Simulation summary

| crystal | case | theory | remark | O 1s BE shift (initial state only) vs. mean O BE of the defect-free film [eV] | initial-state O 1s core-level binding energy shift relative to the same atom in the defect-free structure [eV] |
|---|---|---|---|---|---|
| InGaZnO$_4$ (amorphous) | O atom (bonded to 2 In and 1 Ga; 3.93 Å from the defect) at an O vacancy holding one H (charge -1; as H on metal; the missing O was bonded to 1 Ga and 2 Zn; nearest metals Zn at 1.9 Å, Ga at 2.0 Å, Zn at 2.1 Å, Ga at 2.6 Å and Zn at 2.9 Å) | DFT-r2SCAN | not checked against measurements; a learned potential made the glass; metals trap two of the electrons, and in HSE06 such forms are almost never as stable as charge +1; includes a lasting rearrangement of the glass; without the cell's charged background, about 0.2 eV higher per unit of positive charge; with the core hole its sign may differ | -0.29 | 0.09 |